Q: What does r2SCAN on r2SCAN+rVV10 geometries give for intact adsorbed SiHCl3 on bare Ru(0001) slab (coverage = 0.99/nm2) (remark: at best metastable, as a reacted form is lower)?
A: The electron work function (EWF) with adsorbate is 3.79 eV.

Task: estimate the PBE0-D3(BJ)/SMD//B3LYP-D4 result for H3PO4-promoted hydrolytic cleavage of the Si–N bond of Si(OSiH3)3-NHSiH3 (a cluster representing silicon oxynitride) in water (3 additional explicit water molecules, 1 M etchant, associative mechanism) (remark: this method missed its lab check).
Answer: free energy of the product complex with respect to the isolated reactants at 25 °C -26.2 kJ mol⁻¹

Task: estimate the ωB97M-V//ωB97X-D3(BJ) result for the polar dissociation of an isolated ClO3 molecule to ClO2⁺ and O⁻ by electron impact (remark: not checked against measurements).
Answer: reaction threshold energy from thermochemistry at 0 K 10.58 eV

Q: What does HSE06 give for interstitial oxygen in monoclinic zirconia (P2_1/c) (charge +1, spin 1/2, about C1 symmetry, nucleus: O with 3 Zr at 2.07 to 2.15 Å and 1 O at 2.24 Å, 2.24 Å from the atom with the most spin) (remark: this charge is never the stable one)?
A: The ¹⁷O Fermi contact term is -28.5 MHz, the oxygen-17 anisotropic hyperfine constant b, defined by A∥ = a + 2b is -28.0 MHz, the CQ(¹⁷O) is -1.71 MHz, the asymmetry parameter of the electric-field-gradient (EFG) tensor is 0.53, the integrated spin magnetization in the atom's Voronoi volume is 0.165 electrons and the s-projected spin magnetization within the atom's PAW sphere is 0.005 electrons.

Task: estimate the PBEsol on r2SCAN geometries result for titanium diffusion by exchange with a vacancy in tetragonal MoSi2 (molybdenum disilicide) (I4/mmm) (on the Mo sublattice, in a pair with one Mo vacancy) (remark: the same calculation in r2SCAN missed its lab check; may not be converged with the cell's size; a structure wasn't relaxed in its final electronic state; an upper bound).
Answer: diffusion activation energy at constant vacancy concentration 5.99 eV

Task: estimate the HSE06 on r2SCAN+rVV10 geometries result for the 180° domain wall on (010) in polar orthorhombic (Pca21) HfO2 (with the tetragonal pattern reversed and the polar layers shifted by half a cell, strained across the polar axis by +1.5% along a and 0% along b) (remark: not checked against measurements).
Answer: calculated E_gap (of a single domain, on the supercell's k-mesh) 6.1 eV, calculated E_gap (with the walls, on the supercell's k-mesh) 5.4 eV, VBM position relative to the single-domain VBM 0.50 eV and conduction band edge energy referenced to the single-domain conduction band edge -0.24 eV

Q: What does HSE06 give for a complex of substitutional boron on the silicon site and a copper interstitial defect in α-quartz silica (P3_221) (charge -1, spin 1/2, about C2 symmetry, nucleus: O with 1 B at 1.51 Å, 1 Si at 1.61 Å and 1 Cu at 2.07 Å, 2.07 Å from the atom with the most spin, mean of 2 alike) (remark: this charge is never the stable one)?
A: The spin-up minus spin-down p occupation in the atom's PAW sphere is 0.009 electrons.

Q: What does ωB97M-V//ωB97X-D3(BJ) give for the reaction BCl2(OH2)(g) → BCl2(g) + H2O(g) (remark: not checked against measurements)?
A: The bond dissociation energy at 0 K is 0.33 eV.

Task: estimate the r2SCAN+rVV10//rev-vdW-DF2 result for the decomposition of surface-bound CF3C(O)2CHC(O)CF2O to surface-bound CF3C(O)2CHC(O)CFO and fluorine adatom on Cu(111) (remark: the same calculation in rev-vdW-DF2 missed its lab check; the saddle is mainly another motion than the bond's breaking).
Answer: activation energy from the adsorbed reactant 0.29 eV

Task: estimate the PBE0-D3(BJ)//ωB97X-D3(BJ) result for the gas-phase ion-pair formation e⁻ + TaCl4(acac) → TaCl3(acac)⁺ + Cl⁻ + e⁻ (acac: acetylacetonato) (remark: not checked against measurements).
Answer: reaction threshold energy from thermochemistry at 0 K 6.40 eV

Task: estimate the r2SCAN on HSE06 geometries result for interstitial Hf in diamond cubic Si (Fd-3m) (charge +2, spin 1, about C3v symmetry, nucleus: Si with 4 Si at 2.33 to 2.52 Å and 1 Hf at 2.52 Å, 2.52 Å from the atom with the most spin, mean of 3 alike) (remark: the ground state is unsure; the isotropic part lacks core polarization).
Answer: isotropic HFCC of ²⁹Si -8.76 MHz and ²⁹Si anisotropic hyperfine parameter b (with A∥ = a + 2b) -1.48 MHz

Q: What does HSE06 give for interstitial hydrogen near the interface between Si4O5N2 and Si(001) (0.9 Å into the Si from interface 1, bonded to 1 N at charge +1, bonded to 1 Si at charge -1, Fermi level at the VBM of Si, against H2 molecules) (remark: one site in one model; a lower state of another sort isn't counted; not checked against measurements)?
A: The ΔHf (q = 0) is 1.50 eV.

Q: What does r2SCAN+rVV10 give for P42/nmc-phase Hf0.5Zr0.5O2 whose cation sites are 3.12% Mn and whose O sites are 1.56% vacant, the vacancies compensating the dopant (fully relaxed, single Zr16Hf15MnO63 SQS)?
A: The effective coordination number of Mn is 5.2, the average bond length of Mn is 2.153 angstrom, the effective coordination number of Hf is 6.6, the average bond length of Hf is 2.135 angstrom, the effective coordination number of Zr is 6.7 and the average bond length of Zr is 2.155 angstrom.

Task: estimate the rev-vdW-DF2 result for the decomposition of surface-bound CH3OH to surface-bound CH3O and hydrogen adatom on Mo(321) (remark: this method missed its lab check).
Answer: activation energy from the adsorbed reactant 0.30 eV and transition-state level on the energy profile, with the gas-phase reactant as zero -0.74 eV

Q: What does r2SCAN give for O interstitial in amorphous In-Ga-Zn-O (In:Ga:Zn = 3:1:2) (charge -2, as an oxide ion, with O bonded to Ga at 1.90 Å, Ga at 1.92 Å, Zn at 1.96 Å) (remark: a learned potential made the glass)?
A: The highest local vibrational mode frequency of the defect (harmonic, frozen host) is 617 cm^-1 and the AIM charge q(O) of that atom is -1.33 e.

Task: estimate the r2SCAN + spin-orbit coupling + Boltzmann transport with a constant relaxation time result for SrTl (Pm-3m) (r2SCAN structure) (remark: the same calculation in r2SCAN missed its lab check on Hall coefficients for a constant mean free path).
Answer: ordinary RH at 295 K (low-field limit, negative if electron-like) 0.106 ×10⁻¹⁰ m³/C

Task: estimate the r2SCAN+rVV10 result for fluorinated rutile SnO2(110), with 4.7 terminal F and 4.7 bridging F per nm², after adsorbing 4.7 HF per nm² (1.29 nm² cell) (remark: a rebuilt layer, which a real surface needn't reach; sensitive to the slab's thickness).
Answer: E_vac(modified) − E_vac(unmodified), each relative to the potential deep in the slab -0.32 eV

Task: estimate the HISS result for oxygen vacancy near the a-SiO2/a-InGaZnO4 interface (1.6 Å into the amorphous SiO2 from interface 1, total charge +2, reaction: H in the O vacancy + H on a nearby anion → the vacancy + H2) (remark: one path at one site in one model; an end point may not be fully relaxed; may include a change elsewhere in the stack; more than one step, with one saddle converged; the path dips below its start; not checked against measurements).
Answer: barrier for the forward reaction 1.16 eV

Q: What does rev-vdW-DF2 give for the CHCHC* fragmentation step giving CHC* + CH* on an Rh(211) slab (remark: this method missed its lab check)?
A: The activation energy from the adsorbed reactant is 1.21 eV.

Q: What does HSE06-D3(BJ)//r2SCAN+rVV10 with a ωB97M-V cluster correction give for the etch step (*Si)SiF3 + HF(g) + H2O(g) → *SiH + H2O(g) + SiF4(g) (HF breaking the last Si-Si back bond, with H2O as the proton's relay; once the site has reacted with 2 HF) on (2×1)-reconstructed Si0.5Ge0.5(100) surface with each dimer atom terminated by one hydrogen atom (Si center with initial d(Si–F) = 1.58, 1.59, 1.59 Å and d(Si–Si) = 2.33 Å, breaking the 2.33 Å bond, cell area 1.22 nm²) (remark: not checked against measurements; may include the relief of strain in an etched pit; one random arrangement of the alloy)?
A: The net energy change from isolated reactants to isolated products is -1.42 eV, the E(adsorbed products) − E(separated reactants) is -2.06 eV and the energy cost of releasing both volatile products from the surface into the gas phase is 0.64 eV.

Task: estimate the RPBE ΔSCF on r2SCAN+rVV10 geometries result for an O atom (bonded to 3 Co of the surface; one of 3 alike) of reacted O3 (split into 3 × O (on Co)) on bare Co(0001) (coverage 1.19 per nm²) (remark: other products may be lower).
Answer: O 1s core-level binding energy (CLBE, Fermi-level reference, aligned to one measured peak) 529.50 eV

Q: What does LAK on r2SCAN geometries give for an O atom (neighbours Ga at 1.84 Å (which has 5 O), In at 2.09 Å (5 O), In at 2.13 Å (6 O); 2.51 Å from the defect) at interstitial H (charge -1; as H on metal; nearest metals Ga at 1.8 Å, In at 2.0 Å, Ga at 2.9 Å, In at 2.9 Å and In at 3.0 Å) in amorphous-phase InGaZnO4 (remark: such values missed their lab check; a learned potential made the glass; usually not the lowest form at this charge)?
A: The NQCC C_Q for ¹⁷O is 2.84 MHz and the EFG tensor asymmetry is 0.86.

Task: estimate the HSE06 result for a V_O centre in the near-interface region of the Al2O3/4H-SiC(0001) system (2.2 Å into the amorphous Al2O3 from interface 2, the C face, (000-1), of 4H-SiC against Al2O3, at a site bonded to 3 Al, Fermi level at the VBM of 4H-SiC, against O2 molecules) (remark: one site in one model; includes a wider rearrangement of the stack; not converged with the cell's size; a lower structure may be missing; not checked against measurements).
Answer: ΔHf (q = +2) 2.50 eV

Task: estimate the r2SCAN result for the Al adatom on fcc Al(111) (larger surface supercell with 150 sites in total, non-reconstructed) (remark: not checked against measurements).
Answer: E_f (relative to bulk) 0.91 eV

Q: What does LAK with a full core hole on r2SCAN geometries give for an O atom (neighbours Ga at 1.88 Å (which has 5 O), Zn at 1.93 Å (4 O), In at 2.06 Å (5 O)) in amorphous oxide with a metal composition of In:Ga:Zn = 1:1:4 (quenched structure 1, no defects, broadening of 1 eV, energy axis shifted so the ZnO peak matches experiment) (remark: not checked against measurements; a learned potential made the glass)?
A: The σ_peak (O K-edge absorption, 1st of 3 peaks) is 0.87 Mb, the O K-edge XAS intensity at the top of peak 2 of 3 (as a cross section) is 0.68 Mb and the maximum cross-section of the 3rd of 3 peaks in the O K-edge absorption spectrum is 0.70 Mb.

Q: What does DD-PBE0 on r2SCAN+rVV10 geometries give for anatase TiO2 with 4 In for Ti and 4 Ta for Ti in 8 formula units (lowest arrangement found, stress-free, space group P2/c) (remark: not checked against measurements)?
A: The calculated E_gap is 5.9 eV.

Q: What does r2SCAN+rVV10 give for tetragonal (P42/nmc) Hf0.5Zr0.5O2 with Si on 6.25% of the cation sites (clamped to the polar phase's (001) plane at 0% biaxial strain, in its own lowest orientation, one quasi-random Hf15Zr15Si2O64 cell) (remark: not checked against measurements; the tetragonal cell is distorted, and is tetragonal only on average)?
A: The mean high-frequency relative permittivity is 4.76.

Task: estimate the LC-ωPBE-D3(BJ)/SMD//B3LYP-D4 with no outer waters result for the aqueous conversion of [Cu(C2F3O2)(H2O)5]⁺ (octahedral, doublet, ligand bound by 1 carboxyl O) to [Cu(C2F3O2)(H2O)3]⁺ (square planar, doublet, ligand bound by 1 carboxyl O) (balanced by liquid water; ligand, in any protonation state: trifluoroacetate) (remark: not checked against measurements).
Answer: ΔG°(25 °C) 10.6 kJ mol⁻¹

Task: estimate the HSE06 on r2SCAN+rVV10 geometries result for Ba-doped monoclinic HfO2 (P21/c) with Ba on 3.12% of cation sites and charge-compensating vacancies on 1.56% of O sites (in-plane cell vectors of the polar phase's (001) plane scaled by -1% biaxial strain, own orientation of lowest energy, one special quasi-random Hf31BaO63 cell) (remark: not checked against measurements).
Answer: film energy relative to the polar orthorhombic phase (Pca2_1) film -40.2 meV per formula unit

Q: What does PBEsol give for an α-In2Se3-type monolayer of Ga2S3 in its polar form (the polar form is taken with its fourfold metal below and sixfold above, in an applied vertical field D/ε0, positive upward, atoms held fixed, steps are vacuum above minus below, without the applied field's own drop) (remark: not checked against measurements)?
A: The dipole potential step at E_ext = 2 V/nm is 18.7 mV.

Task: estimate the r2SCAN on HSE06 geometries result for a vacancy of B next to a vacancy of N in BN (F-43m) (charge +1, spin 1/2, about Cs symmetry, nucleus: N with 4 B at 1.56 to 1.59 Å, 2.45 Å from the atom with the most spin).
Answer: CQ(¹⁴N) 0.11 MHz and integrated spin magnetization in the atom's Voronoi volume 0.038 electrons

Q: What does transition-state theory on HSE06-D3(BJ)//r2SCAN+rVV10 give for the reaction Ru(tmm)(CO)3 → Ru(tmm)(CO)2* + CO (Ru(tmm)(CO)3 = tricarbonyl(trimethylenemethane)ruthenium) at a full inhibitor layer of 3-hexyne (bound by hexyne + H* → C6H11*; 2.7 per nm²) on a-MoO3 with 4.1 OH/nm² (Mo native oxide model) (A = 1.46 nm², P = 10 Pa) (remark: not checked against measurements; an unconfirmed saddle; one patch of a glass that a learned potential made; with estimated vibrations)?
A: The log10 of the net rate per site in s⁻¹ at 150 °C, ignoring competing reactions is -19.4, the log10 of the net rate per site in s⁻¹ at 250 °C, ignoring competing reactions is -15.7 and the log10 of the net rate per site in s⁻¹ at 350 °C, ignoring competing reactions is -13.2.